First-principles data

With rev-vdW-DF2, we obtain for dissociation of adsorbed PF₃ into PF₂* and F* on Al-terminated Ni₂Al₃(10-11) (remark: this method missed its lab check; no saddle, as the path falls straight to the products; further bonds break past the saddle) a maximum energy along the proposed reaction path, relative to the gas-phase reactant of -1.82 eV.
With rev-vdW-DF2, we obtain for I abstraction from adsorbed SiI₃N(C(CH₃)(NCH₃))(CH₃), giving SiI₂N(C(CH₃)(NCH₃))(CH₃)* and I*, on Sc/Si-terminated ScSi(010) (axes c < a < b) (remark: this method missed its lab check; it probably has a faster way to split; no saddle, as the path falls straight to the products; a reactant or product has no intact minimum; further bonds break past the saddle) a maximum energy along the proposed reaction path, relative to the gas-phase reactant of -1.68 eV.
With RPBE//rev-vdW-DF2, we obtain for the reaction Ti(N(CH3)2)4* → Ti(N(CH3)2)3* + N(CH3)2* on Si/Ti-terminated C54-TiSi2(131) (axes a < b < c) (remark: no saddle, as the path falls straight to the products; the top lies below the separated reactants or products) a maximum energy along the proposed reaction path, relative to the gas-phase reactant of -0.13 eV.
Calculations on adsorbed Al(CH₃)₃ splitting into adsorbed Al(CH₃)₂ and adsorbed CH₃ on the Al-terminated (110) facet of Al₃Ti, precovered with 3.6 N(CH₃)₂ nm⁻² (1.4 nm² surface supercell) with r2SCAN+rVV10//rev-vdW-DF2 (remark: the same calculation in rev-vdW-DF2 missed its lab check on clean surfaces' barriers; the layer rearranges into a higher form than its reference, and a lower one may exist; the barrier may be far too high, as the top wasn't joined to the reactant; no saddle, as the path falls straight to the products; further bonds break past the saddle) yield a maximum energy along the proposed reaction path, relative to the gas-phase reactant of 0.40 eV.
Calculations on the reaction Ru(dmbd)(CO)3* → Ru(dmbd)(CO)2* + CO* on Ru(10-15) precovered with 5.9 NH per nm² (1.69 nm² cell, dmbd: 2,3-dimethylbutadiene) with r2SCAN+rVV10//rev-vdW-DF2 (remark: the same calculation in rev-vdW-DF2 missed its lab check on clean surfaces' barriers; the barrier may be far too high, as the path may not begin at the reactant's lowest pose; the layer rearranges into a higher form than its reference, and a lower one may exist; the search may have missed a lower arrangement of the layer; the barrier may be far too high, as the top wasn't joined to the reactant; no saddle, as the path falls straight to the products) yield a maximum energy along the proposed reaction path, relative to the gas-phase reactant of -2.97 eV.
With optB88-vdW//rev-vdW-DF2, we obtain for IrCl(CO)₃* → Ir(CO)₃* + Cl* on Ir(111) already carrying 5.8 × 10¹⁴ CH₃/cm² (1.03 nm² surface supercell) (remark: the same calculation in rev-vdW-DF2 missed its lab check on clean surfaces' barriers; no saddle, as the path falls straight to the products) a maximum energy along the proposed reaction path, relative to the gas-phase reactant of -2.06 eV.